Calculated properties

1. CuHg$_{3}$S$_{4}$ (Pmm2): PET-OMAD-S (machine-learned potential) cell volume per atom 22.7 Å³/atom
2. AlInO$_{3}$ (P6$_{3}$/mmc), lattice fixed to that of ScInO$_{3}$: PBEsol static ε$_{r}$ 16.1